pristine p(2×2)-reconstructed Si(100) with buckled dimers, surface Si atom (bonded to 3 Si, and to N of the adsorbate; 0.4 Å below the adsorbate-free surface's top heavy atom) beside reacted SiH3(NiPr2) (split into C6H16NSi (on Si) and H (on Si)), coverage 0.85 per nm² / PBEsol ΔSCF on r²SCAN+rVV10 geometries (remark: its lab check passed, but had no case like this; other products may be lower) / Si 2p3/2 binding energy (referenced to the vacuum level of the adsorbate-free surface, calibrated to one measured line): 105.31 eV / Si 2p3/2 core-level shift with respect to the substrate line: 0.97 eV